{"compound": "Nb1 O5 V1", "space_group": "C2/m, no. 12", "method": "PBEsol", "mean atomic volume [Å3/atom]": 13}